* In2Ga3AlSb4As2 in Cm: HSE (remark: doubtful: it includes the strain energy of another functional's geometry) energy of mixing from In2Ga3AlAs6 and In2Ga3AlSb6 in the Cm structure 31.92 meV/atom